Within DFT-LDA, the (100) facet of tetragonal Mg2SnSiAs4 in I-4 (film thickness 12.0 Å) is found to have a conduction band minimum below the vacuum level of 3.98 eV. In experiments on TiO2 (rutile, P42/mnm), the electron affinity is 4 eV (single crystal, derived from Au barrier height, assuming effective mass 9 m0, Au Schottky barrier). The (010) facet of brookite (TiO2) (film thickness 9.2 Å) was studied in SCAN, where its conduction band minimum below the vacuum level equals 5.28 eV.